First-principles data

BaW6O18 (space group C2/m)
functional: r2SCAN+U
DOS at the Fermi level: 0.11 per eV per atom

Ba2IrAuGe (space group P4/nmm)
functional: r²SCAN
DOS at the Fermi level: 0.66 per eV per atom

Sr2Ca3Ga4 (space group P2_1/c)
functional: r²SCAN
single-crystal elastic constant C44: 27.3 GPa
single-crystal elastic constant C55: 23.9 GPa
single-crystal elastic constant C66: 23.5 GPa
single-crystal elastic constant C15: -6.9 GPa
single-crystal elastic constant C25: -1.9 GPa
single-crystal elastic constant C35: -2.5 GPa

AgRhSnS3 (space group Cmcm)
functional: r²SCAN
shortest Rh–S distance: 2.38 angstrom
shortest Ag–S distance: 2.48 angstrom
shortest Sn–S distance: 2.57 angstrom

MgNi2As2 (space group C2/m)
functional: r²SCAN
unsigned quadrupole coupling constant (QCC) of Ni: 6.25 MHz
highest NQR transition frequency for Ni: 3.43 MHz
EFG tensor eigenvalue Vzz for As: 14.1 ×10²¹ V/m²
asymmetry parameter η of the As EFG tensor: 0.03
unsigned quadrupole coupling constant (QCC) of As: 106 MHz
highest NQR transition frequency for As: 53.1 MHz

Zr6VTe2 (space group P-62m)
functional: r2SCAN+SOC
magnetocrystalline anisotropy energy per unit volume: 0.18 MJ/m³
E_MCA: 0.22 meV per magnetic atom

Ag3ThI2Cl6 (space group C2/m)
functional: HSE06
calculated bandgap energy: 0.00 eV

nickel selenite (space group Pnma)
functional: HSE06
calculated bandgap energy: 4.43 eV

Ba2Zr2O5 (space group P4/mmm)
functional: r²SCAN
partial DOS of Ba 5d states at EF per eV and Ba atom: 0.037
partial DOS of Zr 4d states at EF per eV and Zr atom: 0.17
partial DOS of O 2p states at EF per eV and O atom: 0.004

CaYPtCu (space group Amm2)
functional: r²SCAN
incompressibility: 69 GPa

Y2NiPd3Ge4 (space group P-4m2)
functional: r²SCAN
resistivity–mean free path product along the worst axis: 15.1 ×10⁻¹⁶ Ω m²

Rb4Pu3HfS8 (space group R-3m)
functional: r2SCAN+rVV10
unscreened plasma frequency: 0.58 eV
rms Fermi velocity ⟨v_F²⟩^(1/2): 0.78 ×10⁵ m/s
product of electrical resistivity ρ and carrier mean free path λ: 153 ×10⁻¹⁶ Ω m²
lowest plasma frequency ωp: 0.41 eV
ħω_p (max): 0.65 eV
resistivity–mean free path product along the best axis: 121 ×10⁻¹⁶ Ω m²

CoRhGa2 (space group Fm-3m)
functional: r²SCAN
average atomic basin volume of cobalt from Bader analysis: 11.8 Å3
average atomic basin volume of rhodium from Bader analysis: 16.8 Å3
average atomic basin volume of gallium from Bader analysis: 11.3 Å3

CdAl2Se2S2 (space group C2)
functional: r²SCAN
mh at 6° to [100]: 0.93 m0
b-axis hole mass mh,b: 3.8 m0
mh at 6° to the (001) plane normal: 4.5 m0

LaIrP (space group I4_1md)
functional: r²SCAN
ε2^inter(3 eV): 12
ε2^inter(5 eV): 8.5

SrNiPdGa (space group R3m)
functional: r²SCAN
width of the hyperbolic region: 0.34 eV
average interband ε₂ between 800 and 2500 nm: 13

NiSc2SnO6 (space group R3)
functional: r2SCAN+U
maximum spin moment within an atomic sphere: 1.71 μB

RhZnGe (space group P4/nmm)
functional: r²SCAN
nearest-neighbour Zn–Zn distance: 2.43 angstrom
shortest Rh–Ge distance: 2.56 angstrom

CaZn2P2 (space group P-3m1)
functional: r²SCAN
EFG tensor eigenvalue Vzz for Ca: -0.073 ×10²¹ V/m²
asymmetry parameter η of the Ca EFG tensor: 0.00
unsigned quadrupole coupling constant (QCC) of Ca: 0.073 MHz
highest NQR transition frequency for Ca: 0.016 MHz
EFG tensor eigenvalue Vzz for Zn: 1.62 ×10²¹ V/m²
asymmetry parameter η of the Zn EFG tensor: 0.00

GdNi2SiH (space group Cmcm)
functional: r²SCAN
unsigned quadrupole coupling constant (QCC) of Ni: 4.69 MHz
highest NQR transition frequency for Ni: 2.46 MHz
EFG tensor eigenvalue Vzz for Si: -1.02 ×10²¹ V/m²
asymmetry parameter η of the Si EFG tensor: 0.95
EFG tensor eigenvalue Vzz for H: 0.49 ×10²¹ V/m²
asymmetry parameter η of the H EFG tensor: 0.09

C12H14CoN4O6 (space group P-1)
functional: r2SCAN+rVV10
Pugh ratio (K/G): 2.05
compressional wave velocity: 4.08 km/s
S-wave velocity VS: 2.22 km/s
Debye sound velocity vD: 2.47 km/s
Debye temperature: 352 K
κph,min: 1.1 W/(m·K)

beta-tungsten(VI) oxide (space group Pbcn)
functional: r²SCAN
mean Bader effective charge QB of W: 3.19 e
mean Bader effective charge QB of O: -1.06 e

Ti2PdCu (space group Pmmm)
functional: r²SCAN
mean atomic volume: 14.8 Å³/atom

Ca2ScSbO6 (space group P2_1/c)
functional: GW (G0W0 from r2SCAN)
calculated direct band gap: 6.88 eV
Z_VBM: 0.78
spectral weight of the quasiparticle peak at the CBM: 0.81
calculated band gap in the presence of spin-orbit coupling: 6.69 eV
calculated Eg^dir (with SOC): 6.89 eV

C10H12CoN2O6S (space group C2/c)
functional: r2SCAN+rVV10 shifted to the HSE06 gap
refractive index approximately perpendicular to (001) at a wavelength of 589 nm: 1.55
real part of the refractive index for E ∥ b at 589 nm: 1.80
refractive index at 589 nm in a direction 6° from the a axis: 1.88

InAl (space group P21/m)
functional: r²SCAN
partial DOS of In 5s states at EF per eV and In atom: 0.10
partial DOS of In 5p states at EF per eV and In atom: 0.30
partial DOS of Al 3p states at EF per eV and Al atom: 0.23

Mn6AlSi (space group P4/mmm)
functional: r²SCAN
incompressibility: 126 GPa

Sn4Bi2Sb (space group R-3m)
functional: r2SCAN+rVV10
resistivity–mean free path product along the worst axis: 21.2 ×10⁻¹⁶ Ω m²

C8H4Cu3N7 (space group C2/c)
functional: r2SCAN+rVV10
Pugh ratio (K/G): 2.62
compressional wave velocity: 5.48 km/s
S-wave velocity VS: 2.76 km/s
Debye sound velocity vD: 3.09 km/s
Debye temperature: 416 K
κph,min: 1.2 W/(m·K)

RbNiRhS3 (space group P2_1/m)
functional: r²SCAN
remark: With all its spins parallel, the crystal lies 48 meV per spin above this order in r2SCAN, which is far less than in the model. So its spins don't follow the model, and none of these values can be relied on
Curie-Weiss temperature θCW: -918 K

SrAc2H8 (space group Immm)
functional: r2SCAN shifted to the HSE06 gap
calculated blueshift of the absorption onset from the bandgap: 1.12 eV
photon energy hν at the 10 per micron onset of direct absorption: 3.70 eV
absorption coefficient at 589 nm from direct transitions: 0.00 per μm
ideal solar conversion efficiency of a 0.5 micron thick PV cell without phonon-assisted absorption: 0.7 %

Ag2IrBr6 (space group P-31m)
functional: r2SCAN+rVV10
calculated bandgap energy: 0.00 eV